Relaxed structures from a DFT study of Au on Ga's site at the As core of the Lomer edge dislocation in GaAs (F-43m)

They can include metastable forms and reference structures, such as a clean host or a free molecule. Learned potentials proposed many of the starting structures, and made any amorphous part.

The defect in the dipole's cell (As280AuGa279, charge -1, net moment 0.4 μB), relaxed in r2SCAN:
560
Lattice="19.9079 -20.1493 -2.0116 19.9108 20.1493 1.9971 0 0 16.0337" pbc="T T T"
Ga 19.956 -17.998 -0.009
As 22.051 -16.562 -0.01
As 18.087 -16.496 -0.009
Ga 24.444 -12.28 -0.01
Ga 20.454 -12.243 -0.009
Ga 16.553 -12.141 -0.008
Ga 12.634 -11.981 -0.006
As 26.517 -10.883 -0.008
As 18.538 -10.752 -0.008
As 22.464 -10.808 -0.009
As 10.616 -10.674 -0.005
As 14.641 -10.678 -0.008
Ga 8.625 -6.676 -0.001
Ga 12.601 -6.676 -0.009
Ga 16.508 -6.563 -0.008
Ga 20.385 -6.473 -0.008
Ga 24.411 -6.455 -0.008
Ga 28.532 -6.36 -0.033
Ga 32.521 -6.36 -0.035
As 10.615 -5.367 -0.004
As 6.72 -5.227 -0.003
As 14.509 -5.226 -0.006
As 18.364 -5.037 -0.007
As 22.33 -5.025 -0.005
As 26.382 -4.972 0.002
As 34.669 -4.972 -0.001
As 30.526 -4.852 0.026
Ga 9.394 -1.243 -0.005
Ga 11.828 -1.245 -0.002
Ga 5.551 -0.822 -0.005
Ga 15.674 -0.822 -0.003
Ga 1.541 -0.739 -0.002
Ga 19.69 -0.739 -0.006
Ga 23.728 -0.691 -0.003
Ga 37.325 -0.69 -0.01
Ga 27.782 -0.637 0.03
Ga 33.276 -0.633 0.025
As 19.561 -19.397 1.995
Ga 18.303 -15.087 1.996
Ga 22.266 -15.139 1.994
As 20.338 -13.665 1.995
As 24.353 -13.737 1.993
As 16.479 -13.517 1.996
Ga 18.543 -9.358 1.996
Ga 22.475 -9.359 1.994
Ga 26.528 -9.378 1.994
Ga 30.525 -9.382 1.994
Ga 10.615 -9.333 1.999
Ga 14.635 -9.333 1.996
As 8.605 -8.018 2.003
As 12.627 -8.018 1.996
As 16.585 -7.932 1.997
As 20.482 -7.898 1.996
As 24.479 -7.923 1.995
As 28.521 -7.858 1.994
Ga 10.609 -4.036 2
Ga 6.838 -3.865 2.002
Ga 14.386 -3.865 1.998
Ga 18.16 -3.624 1.997
Ga 22.13 -3.587 1.996
Ga 26.244 -3.477 1.995
Ga 34.812 -3.477 1.991
Au 30.535 -3.212 1.997
As 8.787 -2.519 1.999
As 12.437 -2.52 2.003
As 5.118 -2.214 2
As 16.108 -2.213 2.001
As 20.041 -2.144 1.998
As 24.044 -2.111 1.996
As 37.008 -2.11 1.989
As 28.21 -2.01 1.996
As 32.848 -2.005 1.991
Ga 8.187 1.909 1.999
Ga 13.038 1.908 2.003
Ga 4.059 2.1 2.001
Ga 17.17 2.099 2.001
Ga 21.185 2.149 1.998
Ga 25.112 2.215 1.996
Ga 35.943 2.218 1.989
Ga 28.798 2.664 1.993
Ga 32.258 2.668 1.992
As 10.615 3.104 2.001
As 6.245 3.466 1.999
As 14.984 3.462 2.005
As 19.09 3.584 2.001
As 23.057 3.651 1.998
As 26.774 3.928 1.994
As 34.281 3.931 1.991
As 30.527 4.272 1.992
Ga 8.607 7.724 2
Ga 12.627 7.724 2.001
Ga 16.697 7.866 2.002
Ga 20.689 7.903 1.999
Ga 24.59 8.006 1.996
Ga 28.51 8.167 1.993
As 10.617 9.244 2.003
As 14.625 9.265 2.003
As 18.678 9.338 2.001
As 22.604 9.395 1.997
As 26.503 9.47 1.996
Ga 24.632 13.584 1.996
Ga 16.734 13.693 2
Ga 20.757 13.675 1.998
As 18.812 15.124 2
As 22.777 15.11 1.997
Ga 19.953 -18 4
As 22.048 -16.563 3.998
As 18.085 -16.496 4.003
Ga 24.444 -12.281 3.996
Ga 20.453 -12.244 4
Ga 16.552 -12.141 4
Ga 12.634 -11.981 4.002
As 26.517 -10.883 3.996
As 18.538 -10.752 4.001
As 22.464 -10.808 3.998
As 10.616 -10.674 4.003
As 14.641 -10.678 4
Ga 8.625 -6.676 4.007
Ga 12.601 -6.676 4
Ga 16.508 -6.563 4.001
Ga 20.385 -6.472 4
Ga 24.411 -6.455 3.998
Ga 28.533 -6.36 4.022
Ga 32.52 -6.361 4.019
As 10.615 -5.367 4.004
As 6.72 -5.227 4.006
As 14.509 -5.226 4.003
As 18.364 -5.036 4.001
As 22.33 -5.025 3.998
As 26.383 -4.972 3.987
As 34.668 -4.971 3.984
As 30.525 -4.853 3.964
Ga 9.394 -1.243 4.004
Ga 11.828 -1.244 4.006
Ga 5.551 -0.822 4.004
Ga 15.674 -0.822 4.005
Ga 1.541 -0.739 4.006
Ga 19.69 -0.739 4.002
Ga 23.728 -0.692 3.996
Ga 37.325 -0.691 3.989
Ga 27.779 -0.635 3.96
Ga 33.276 -0.632 3.958
As 7.749 0.525 4.003
As 13.478 0.523 4.008
As 3.68 0.697 4.005
As 17.55 0.695 4.005
As 21.58 0.751 4.003
As 25.601 0.846 4.007
As 35.454 0.849 4
As 29.282 1.323 3.995
As 31.774 1.326 3.994
Ga 10.616 4.637 4.005
Ga 6.41 4.912 4.003
Ga 14.821 4.909 4.007
Ga 18.874 5.008 4.005
Ga 22.84 5.059 4.003
Ga 26.68 5.298 3.997
Ga 34.375 5.302 3.994
Ga 30.528 5.569 3.995
As 8.584 6.214 4.005
As 12.648 6.213 4.006
As 16.788 6.408 4.006
As 20.804 6.48 4.004
As 24.666 6.63 4.001
As 28.518 6.835 3.998
As 32.537 6.836 3.995
Ga 14.616 10.771 4.004
Ga 18.668 10.788 4.004
Ga 22.598 10.789 4.002
Ga 26.507 10.815 4
As 16.664 12.224 4.003
As 20.66 12.249 4.002
As 24.556 12.215 4
As 12.622 12.29 4.004
Ga 22.978 16.524 4.001
Ga 19.013 16.562 4.001
As 21.099 18.005 3.999
As 19.548 -19.401 6.003
Ga 18.301 -15.089 6.007
Ga 22.264 -15.14 6.002
As 20.336 -13.666 6.005
As 24.35 -13.739 6
As 16.478 -13.517 6.005
Ga 18.542 -9.358 6.005
Ga 22.471 -9.361 6.002
Ga 26.511 -9.401 6.009
Ga 10.615 -9.332 6.007
Ga 14.634 -9.333 6.004
As 8.605 -8.017 6.011
As 12.627 -8.017 6.005
As 16.585 -7.932 6.006
As 20.48 -7.898 6.004
As 24.476 -7.927 6
As 28.508 -7.896 6.006
Ga 10.609 -4.035 6.008
Ga 6.835 -3.865 6.011
Ga 14.388 -3.864 6.006
Ga 18.168 -3.624 6.004
Ga 22.145 -3.593 6.001
Ga 26.245 -3.523 5.989
Ga 34.807 -3.522 5.986
Ga 30.525 -3.438 5.968
As 8.786 -2.519 6.007
As 12.438 -2.52 6.012
As 5.113 -2.215 6.007
As 16.113 -2.214 6.009
As 20.053 -2.146 6.005
As 24.068 -2.115 6
As 36.982 -2.114 5.993
As 28.233 -2.024 5.981
As 32.817 -2.025 5.977
Ga 8.186 1.908 6.007
Ga 13.039 1.908 6.011
Ga 4.057 2.099 6.009
Ga 17.172 2.098 6.009
Ga 21.188 2.147 6.006
Ga 25.114 2.214 6.006
Ga 35.942 2.217 5.998
Ga 28.796 2.669 5.987
Ga 32.261 2.672 5.987
As 10.615 3.104 6.009
As 6.244 3.465 6.006
As 14.986 3.461 6.012
As 19.092 3.583 6.009
As 23.058 3.65 6.011
As 26.772 3.93 6.003
As 34.283 3.933 5.999
As 30.527 4.273 6
Ga 8.606 7.724 6.009
Ga 12.628 7.723 6.01
Ga 16.697 7.866 6.009
Ga 20.689 7.902 6.008
Ga 24.591 8.006 6.005
Ga 28.51 8.167 6.002
As 10.617 9.244 6.007
As 14.625 9.265 6.007
As 18.678 9.337 6.008
As 22.605 9.394 6.006
As 26.503 9.47 6.005
Ga 24.632 13.584 6.005
Ga 16.732 13.694 6.005
Ga 20.757 13.675 6.006
As 18.811 15.124 6.003
As 22.777 15.111 6.004
Ga 19.946 -18.004 8.007
As 22.042 -16.566 8.005
As 18.073 -16.507 8.007
Ga 24.437 -12.289 8.008
Ga 20.452 -12.243 8.007
Ga 16.551 -12.141 8.009
Ga 12.633 -11.98 8.011
As 26.511 -10.897 8.009
As 18.537 -10.752 8.009
As 22.463 -10.809 8.006
As 10.616 -10.672 8.012
As 14.64 -10.677 8.009
Ga 8.625 -6.676 8.016
Ga 12.601 -6.676 8.008
Ga 16.508 -6.563 8.009
Ga 20.383 -6.474 8.008
Ga 24.397 -6.468 8.005
Ga 28.482 -6.394 8.006
Ga 32.57 -6.394 8.004
As 10.615 -5.367 8.013
As 6.719 -5.226 8.014
As 14.509 -5.226 8.011
As 18.364 -5.036 8.009
As 22.33 -5.025 8.007
As 26.37 -4.977 8.002
As 34.681 -4.977 7.999
As 30.526 -4.87 8.015
Ga 9.393 -1.242 8.012
Ga 11.828 -1.244 8.014
Ga 5.546 -0.823 8.011
Ga 15.679 -0.823 8.013
Ga 1.531 -0.742 8.014
Ga 19.699 -0.742 8.01
Ga 23.742 -0.701 8.005
Ga 37.31 -0.7 7.998
Ga 27.832 -0.642 7.99
Ga 33.221 -0.641 7.985
As 7.746 0.524 8.01
As 13.481 0.522 8.015
As 3.672 0.695 8.012
As 17.556 0.693 8.013
As 21.592 0.747 8.01
As 25.628 0.823 8.006
As 35.425 0.825 7.997
As 29.284 1.338 8.001
As 31.774 1.342 8.001
Ga 10.616 4.634 8.013
Ga 6.407 4.91 8.011
Ga 14.823 4.907 8.015
Ga 18.877 5.007 8.013
Ga 22.842 5.057 8.014
Ga 26.682 5.3 8.006
Ga 34.374 5.303 8.002
Ga 30.528 5.57 8.004
As 8.583 6.21 8.011
As 12.649 6.209 8.012
As 16.79 6.407 8.013
As 20.806 6.479 8.014
As 24.666 6.63 8.01
As 28.519 6.836 8.007
As 32.536 6.837 8.004
Ga 10.618 10.744 8.02
Ga 14.632 10.748 8.019
Ga 18.671 10.786 8.012
Ga 22.6 10.789 8.01
Ga 26.508 10.816 8.009
As 16.666 12.221 8.009
As 20.662 12.248 8.01
As 24.557 12.215 8.009
As 12.635 12.254 8.016
Ga 22.971 16.524 8.008
Ga 18.997 16.556 8.006
As 21.087 18.003 8.006
As 19.549 -19.401 10.013
Ga 18.3 -15.089 10.008
Ga 22.261 -15.144 10.01
As 20.336 -13.667 10.009
As 24.346 -13.745 10.009
As 16.477 -13.517 10.013
Ga 18.542 -9.359 10.013
Ga 22.469 -9.364 10.011
Ga 26.508 -9.402 10.01
Ga 10.615 -9.332 10.016
Ga 14.634 -9.333 10.013
As 8.605 -8.017 10.02
As 12.627 -8.017 10.013
As 16.585 -7.932 10.014
As 20.48 -7.898 10.013
As 24.474 -7.929 10.012
As 28.511 -7.89 10.011
Ga 10.609 -4.035 10.017
Ga 6.834 -3.864 10.019
Ga 14.389 -3.864 10.015
Ga 18.169 -3.624 10.014
Ga 22.146 -3.595 10.013
Ga 26.24 -3.529 10.011
Ga 34.812 -3.529 10.008
Ga 30.528 -3.389 10.01
As 8.786 -2.519 10.015
As 12.438 -2.52 10.02
As 5.111 -2.216 10.016
As 16.115 -2.214 10.018
As 20.056 -2.146 10.015
As 24.071 -2.116 10.013
As 36.979 -2.116 10.006
As 28.232 -2.025 10.011
As 32.82 -2.024 10.008
Ga 8.183 1.907 10.015
Ga 13.041 1.906 10.019
Ga 4.052 2.097 10.017
Ga 17.176 2.096 10.017
Ga 21.194 2.144 10.014
Ga 25.133 2.198 10.014
Ga 35.922 2.201 10.006
Ga 28.796 2.669 10.01
Ga 32.262 2.673 10.009
As 10.615 3.101 10.016
As 6.241 3.463 10.014
As 14.989 3.459 10.02
As 19.097 3.58 10.016
As 23.07 3.639 10.015
As 26.774 3.929 10.011
As 34.282 3.934 10.007
As 30.527 4.272 10.009
Ga 8.603 7.713 10.019
Ga 12.631 7.713 10.02
Ga 16.703 7.858 10.02
Ga 20.69 7.903 10.016
Ga 24.592 8.006 10.013
Ga 28.511 8.169 10.01
As 10.617 9.23 10.019
As 14.631 9.252 10.02
As 18.679 9.336 10.016
As 22.605 9.394 10.014
As 26.503 9.471 10.013
Ga 24.632 13.585 10.013
Ga 16.746 13.681 10.013
Ga 20.758 13.674 10.014
As 18.812 15.123 10.012
As 22.776 15.111 10.013
Ga 19.953 -18.001 12.016
As 22.047 -16.564 12.015
As 18.085 -16.496 12.012
Ga 24.438 -12.289 12.012
Ga 20.451 -12.245 12.015
Ga 16.552 -12.142 12.017
Ga 12.633 -11.981 12.019
As 26.511 -10.896 12.012
As 18.537 -10.752 12.017
As 22.462 -10.81 12.015
As 10.616 -10.674 12.02
As 14.641 -10.678 12.017
Ga 8.625 -6.676 12.024
Ga 12.601 -6.676 12.017
Ga 16.508 -6.563 12.018
Ga 20.383 -6.474 12.017
Ga 24.397 -6.468 12.018
Ga 28.482 -6.394 12.016
Ga 32.571 -6.394 12.014
As 10.615 -5.367 12.021
As 6.72 -5.226 12.023
As 14.509 -5.226 12.019
As 18.364 -5.036 12.018
As 22.33 -5.025 12.019
As 26.37 -4.977 12.021
As 34.681 -4.977 12.018
As 30.526 -4.87 12.003
Ga 9.393 -1.242 12.02
Ga 11.828 -1.244 12.023
Ga 5.546 -0.823 12.02
Ga 15.679 -0.823 12.022
Ga 1.531 -0.742 12.024
Ga 19.699 -0.742 12.02
Ga 23.742 -0.701 12.022
Ga 37.31 -0.7 12.015
Ga 27.832 -0.643 12.034
Ga 33.222 -0.641 12.03
As 7.745 0.524 12.019
As 13.481 0.522 12.024
As 3.672 0.695 12.021
As 17.556 0.693 12.022
As 21.591 0.747 12.02
As 25.628 0.823 12.022
As 35.425 0.825 12.014
As 29.284 1.338 12.018
As 31.774 1.342 12.017
Ga 10.616 4.629 12.021
Ga 6.406 4.906 12.019
Ga 14.825 4.903 12.023
Ga 18.879 5.003 12.02
Ga 22.843 5.057 12.016
Ga 26.682 5.299 12.017
Ga 34.374 5.303 12.013
Ga 30.528 5.569 12.015
As 8.582 6.204 12.021
As 12.65 6.203 12.022
As 16.793 6.401 12.022
As 20.807 6.478 12.018
As 24.667 6.629 12.017
As 28.519 6.836 12.014
As 32.536 6.837 12.011
Ga 10.618 10.738 12.022
Ga 14.635 10.746 12.021
Ga 18.673 10.783 12.021
Ga 22.6 10.788 12.018
Ga 26.508 10.816 12.017
As 16.669 12.219 12.02
As 20.661 12.249 12.019
As 24.557 12.215 12.017
As 12.632 12.259 12.021
Ga 22.969 16.524 12.017
Ga 18.996 16.554 12.018
As 21.084 18.002 12.016
As 19.561 -19.397 14.021
Ga 18.303 -15.087 14.019
Ga 22.265 -15.139 14.019
As 20.338 -13.665 14.019
As 24.352 -13.738 14.019
As 16.478 -13.517 14.022
Ga 18.542 -9.359 14.021
Ga 22.471 -9.362 14.02
Ga 26.512 -9.401 14.013
Ga 10.615 -9.333 14.024
Ga 14.634 -9.333 14.021
As 8.605 -8.018 14.028
As 12.627 -8.018 14.021
As 16.585 -7.933 14.022
As 20.48 -7.898 14.021
As 24.476 -7.928 14.023
As 28.508 -7.895 14.016
Ga 10.609 -4.035 14.025
Ga 6.835 -3.865 14.027
Ga 14.388 -3.864 14.023
Ga 18.168 -3.624 14.023
Ga 22.145 -3.593 14.025
Ga 26.245 -3.522 14.034
Ga 34.808 -3.521 14.031
As 8.786 -2.519 14.024
As 12.438 -2.52 14.028
As 5.113 -2.215 14.025
As 16.113 -2.214 14.027
As 20.053 -2.145 14.025
As 24.067 -2.114 14.027
As 36.983 -2.114 14.02
As 28.234 -2.026 14.041
As 32.818 -2.025 14.038
Ga 8.185 1.907 14.024
Ga 13.039 1.906 14.028
Ga 4.056 2.099 14.025
Ga 17.173 2.097 14.026
Ga 21.188 2.147 14.023
Ga 25.114 2.213 14.022
Ga 35.942 2.217 14.013
Ga 28.796 2.668 14.032
Ga 32.262 2.671 14.03
As 10.615 3.101 14.027
As 6.243 3.463 14.024
As 14.986 3.46 14.03
As 19.093 3.582 14.026
As 23.058 3.649 14.02
As 26.772 3.929 14.019
As 34.284 3.933 14.016
As 30.527 4.273 14.018
Ga 8.603 7.713 14.023
Ga 12.631 7.713 14.024
Ga 16.703 7.858 14.024
Ga 20.691 7.901 14.023
Ga 24.591 8.005 14.021
Ga 28.51 8.167 14.019
As 10.617 9.23 14.024
As 14.631 9.252 14.023
As 18.68 9.335 14.025
As 22.605 9.394 14.022
As 26.503 9.47 14.021
Ga 24.632 13.585 14.021
Ga 16.746 13.681 14.026
Ga 20.758 13.674 14.023
As 18.812 15.123 14.024
As 22.776 15.111 14.022
Ga 30.527 -3.443 14.051
As 7.749 0.525 16.028
As 13.478 0.523 16.033
As 3.679 0.697 16.03
As 17.55 0.695 16.031
As 21.579 0.751 16.027
As 25.601 0.845 16.02
As 35.454 0.849 16.012
As 29.283 1.322 16.024
As 31.776 1.326 16.023
Ga 10.616 4.634 16.03
Ga 6.408 4.91 16.028
Ga 14.822 4.907 16.033
Ga 18.875 5.007 16.03
Ga 22.84 5.059 16.027
Ga 26.68 5.298 16.025
Ga 34.375 5.301 16.021
Ga 30.528 5.57 16.023
As 8.584 6.21 16.031
As 12.649 6.21 16.032
As 16.788 6.407 16.033
As 20.804 6.48 16.028
As 24.666 6.63 16.026
As 28.518 6.835 16.023
As 32.537 6.836 16.02
Ga 10.618 10.744 16.024
Ga 14.632 10.748 16.023
Ga 18.671 10.785 16.029
Ga 22.6 10.788 16.026
Ga 26.508 10.815 16.025
As 16.667 12.22 16.031
As 20.661 12.248 16.027
As 24.557 12.215 16.025
As 12.635 12.254 16.026
Ga 22.971 16.524 16.027
Ga 18.998 16.557 16.03
As 21.087 18.003 16.026
